Simulation summary

HgAl2Te4 in I-42m / HSE06 hybrid DFT / theoretical band gap E_g: 1.9 eV